reaction Ru(acac)3* → Ru(CH3C(O)CHC(CH2)O)(acac)2* + H* on Ru(0001) precovered with 5.0 CH3 per nm², 1.59 nm² cell, acac: acetylacetonate | RPBE//rev-vdW-DF2 | TS energy shift, covered minus clean surface, gas-referenced 2.18 eV
a-InGaZnO (In:Ga:Zn = 5:1:3), O atom (bonded to 1 In and 2 Zn; 2.78 Å from the defect) at two interstitial H from a split H2 (charge 0; as one H on metal and a hydroxyl; the metals nearest to either H are Zn at 1.7 Å, Zn at 2.0 Å, In at 2.5 Å, In at 2.6 Å and In at 2.6 Å) | r²SCAN (remark: not checked against measurements; a learned potential made the glass; with the core hole its sign may differ) | initial-state ΔBE(O 1s) vs. the O mean in the defect-free film -0.04 eV | initial-state O 1s core-level binding energy shift relative to the same atom in the defect-free structure -0.05 eV
0.5 ML O(3-fold hollow)/Mo(110)-(2×1), O atom (bonded to Mo, and to 3 Mo of the surface) of intact adsorbed MoOCl4, surface coverage 0.89 nm⁻² | RPBE ΔSCF on r²SCAN+rVV10 geometries (remark: its lab check passed, but had no case like this; partly dissociated, with a bond stretched by over 18%; at best metastable, as a reacted form is lower) | E_B(O 1s) (E_F = 0, calibrated to one experimental line) 530.73 eV
monoclinic As2Se3, Pt incorporated on the As sublattice (PtAs), 4e Wyckoff site, 3 Se neighbours, mean distance 2.42 Å | r²SCAN+rVV10 | Bader charge of the Pt atom in charge state +1 0.13 e | Bader charge of the Pt atom in charge state 0 0.13 e | Bader charge of the Pt atom in charge state -1 -0.01 e | Bader charge of the Pt atom in charge state -3 -0.14 e
amorphous oxide of In and Ga in the atomic ratio 1:5, Ga atom (bonded to 4 O; 3.48 Å from the defect) at interstitial H (charge -1; as H on metal; nearest metals Ga at 1.5 Å, In at 2.5 Å, Ga at 2.8 Å, Ga at 2.9 Å and Ga at 3.2 Å) | HSE06 on r²SCAN geometries (remark: such values missed their lab check; a learned potential made the glass; usually not the lowest form at this charge) | ⁷¹Ga quadrupolar coupling constant C_Q 12.1 MHz
Si dangling bond with three N back-bonds and added SH near the Si3N4 interface on the polar faces of GaN, interface 2 between GaN (N face, (000-1)) and amorphous Si3N4, 1.0 Å into the Si3N4 | TASK (remark: one site in one model; one charge is only metastable; the glass itself may hold the carrier; a lower structure may be missing; the passivant also bonds to other atoms; a nearby site is lower; a lower state of another sort isn't counted; the same calculation in HSE06 missed its lab check) | energy of the +1/0 transition level relative to the valence-band edge of GaN 0.23 eV
B grain boundary diffusion along the Σ9 (221)[1-10] symmetric tilt boundary in fcc Ir | RPBE (remark: the same calculation in r2SCAN missed its lab check) | migration activation energy E_m of the B interstitial along [1-10] 0.28 eV | migration activation energy E_m of the B interstitial along [11-4] 3.06 eV
first saddle point on the reaction path for Ga–P bond rupture by H3PO4 in water-solvated Ga(OH)2(H2O)-PH2 (cluster model for GaP), no further explicit waters, etchant at 1 mol/L, a path on which the metal first binds the new group; at this point: Ga-O forms and H transfer | ωB97M-V/SMD//B3LYP-D4 | Ga(central)–P(leaving) Wiberg index 0.96 | charge of the central Ga in Knizia's intrinsic atomic orbital scheme 1.06 e | leaving-phosphorus IAO charge -0.20 e | Ga-O Wiberg bond order (forming bond) 0.31
Ti5Si3 (P6_3/mcm, #193), one H atom captured by the Ti monovacancy, most stable of the nonequivalent Ti vacancy sites, H neighboring 5 Ti | r²SCAN | minimum H-Ti distance 2.02 Å | distance from H to the nearest occupied ideal Ti lattice site 2.02 Å | distance from H to the nearest Ti vacancy 2.5 Å
bixbyite In2O3 (Ia-3, #206), Zn–H defect pair (Zn(In)–H(i)), at the In site with 6 O neighbors (average distance 2.19 Å), spin moment 1 μB in the +1 charge state and 0 μB in the 0 charge state, with the +1 charge state in a metastable structure | HSE06 (remark: from an extrapolated curve; such values missed their lab check) | Franck–Condon relaxation energy in charge state +1 after a vertical transition from charge state 0 0.50 eV | Huang–Rhys factor in charge state +1, starting from the geometry of charge state 0 11
zinc-blende BP, Te incorporated on the P sublattice (TeP) | r²SCAN with HSE06 band edges + a hydrogenic model with r²SCAN's band mass (remark: this method missed its lab check) | donor level (0/+) above E_v 1.91 eV | donor level (0/+) below E_c 0.06 eV
hydroxylated α-Al2O3(0001), with 15.3 bridging OH per nm², reaction O-AlH2(NMe3)* + H2O → O-AlH(OH)(NMe3)* + H2 (co-reactant's ligand exchange; following O-H* + AlH3(NMe3) → O-AlH2(NMe3)* + H2; the grafted Al is bonded to one O and one OH of the surface), 1.37 nm² surface cell | rev-vdW-DF2//r²SCAN+rVV10 (remark: not checked against measurements) | reactant E_ad (negative for exothermic adsorption) -0.64 eV | net energy change from isolated reactants to isolated products -1.21 eV | reaction energy from separated reactants to separated products at the most favorable site found -1.31 eV | pre-desorption reaction energy E_rxn (vs. separated reactants) -1.31 eV | desorption energy of the gaseous byproduct 0.10 eV